1. hexagonal Zr2AgAuZn2 (No. 187), at 7.5 GPa: r2SCAN density of states within about 0.2 eV of the Fermi level 0.494 states/eV per atom
2. Mn3Ag3O4 (R-3m): r2SCAN (remark: not the ground state) formation energy -0.65 eV/atom
3. trigonal Ge2SSe3 (No. 164): rVV10 formation energy -0.12 eV/atom
4. hcp Ag (P63/mmc), +2% biaxial strain in the (11-20) plane: HSEsol computed band gap 0.00 eV [observed: unstrained Ag (Fm-3m): band gap 0 eV (a metal, no gap)]
5. orthorhombic Ga5P2As3 (No. 44): PET-OMat-S+D3(BJ) (machine-learned potential) elastic Debye temperature 352.4 K
6. orthorhombic GaBNP (No. 26), -2.4% uniaxial strain along [100]: PBEsol volume 11.5 Å³/atom
7. Ga7As6N (I-4m2): r2SCAN formation energy -0.35 eV/atom
8. CuTi2As3 (P-4m2): PET-OMat-S (machine-learned potential) lowest optical phonon at the zone centre (negative if imaginary) 77.41 cm⁻¹